MACE-MPA-0 (machine-learned potential) predicts that a (11-20) slab of Mn3Fe2Co2 (R-3m, No. 166) (slab thickness = 4.8 Å) has a surface energy of 2.61 J m⁻².
vdW-DF-C09 predicts that the (101) surface of MgLa2Cu2 (P4/mbm) (7.0 Å film) (remark: doubtful: it includes the strain energy of another functional's geometry) has a surface energy of 1.40 J m⁻².
HSEsol predicts that the (110) surface of MoRh2Zn (P4/mmm) (7.9 Å film) (remark: doubtful: it includes the strain energy of another functional's geometry) has a surface energy of 2.60 J m⁻².
r²SCAN+SOC gives the (100) surface of NbW4Mo2 (Fmm2) (7.9 Å film) (remark: doubtful: it includes the strain energy of another functional's geometry) a surface energy of 3.81 J m⁻².